Simulation summary

Compound; System; Theory; Remark; Result
HfO2(001) (monoclinic, fluorinated, bridging F: 7.6 nm⁻²); "B atom (in B2H6; bonded to 4 H, and to Hf of the surface) of reacted B2H6 (rearranged), adsorbate coverage of 0.95 per nm²"; r2SCAN ΔSCF on r2SCAN+rVV10 geometries; "its lab check passed, but had no case like this; one of several forms of this termination; the surface is metastable, as it has a lower form; other products may be lower"; core-level B 1s binding energy (from the vacuum level of the adsorbate-free surface, calibrated to one measured line) 194.06 eV
bare β-Si3N4(0001); "B atom (bonded to 4 H and B; 1.8 Å above the adsorbate-free surface's top heavy atom) of intact adsorbed B2H6, coverage 0.67 per nm²"; HSE06 ΔSCF on r2SCAN+rVV10 geometries; "its lab check passed, but had no case like this; the surface is metastable, as it has a lower form; at best metastable, as a reacted form is lower"; core-level B 1s binding energy (from the vacuum level of the adsorbate-free surface, calibrated to one measured line) 196.84 eV
adsorbate-free Al (111) facet; "B atom (in B2H5; bonded to 4 H and B) of the adsorbed product of the step B2H6 → H* + B2H5* (B2H6 dissociates at its B-H bond), adsorbate coverage of 0.91 per nm²"; PBEsol ΔSCF on r2SCAN+rVV10 geometries; "its lab check passed, but had no case like this; the product may have lower forms"; core-level B 1s binding energy (from the Fermi level, calibrated to one measured line) 189.61 eV
adsorbate-free W (110) facet; "B atom (in BCl2; bonded to 2 Cl, and to 3 W of the surface) of the adsorbed product of the step BCl3 → BCl2* + Cl*, adsorbate coverage of 0.88 per nm²"; r2SCAN ΔSCF on r2SCAN+rVV10 geometries; "its lab check passed, but had no case like this; the product may have lower forms"; core-level B 1s binding energy (from the Fermi level, calibrated to one measured line) 189.67 eV